First-principles data

ωB97M-V/SMD//B3LYP-D4 predicts that the second intermediate in the aqueous cleavage of the Si-N bond of Si(NH2)2(OH)-NHSiH3 (a cluster model of silicon nitride) by F⁻ (3 further explicit waters, etchant at 1 mol/L, associative path; at this point: adduct) has a Si-N WBO (bond to leaving group) of 0.31, an IAO-derived charge of the silicon center of 1.81 e, a partial charge on the leaving nitrogen from intrinsic atomic orbital analysis of -0.95 e and a Wiberg bond order of the new Si–F bond of 0.50.

PBE0-D3(BJ)//ωB97X-D3(BJ) predicts that the gas-phase dissociative ionization e⁻ + GaMe(SMe) → GaMe + SMe⁺ + 2 e⁻ (remark: not checked against measurements) has a thermodynamic energy threshold E_thr at 0 K of 11.01 eV.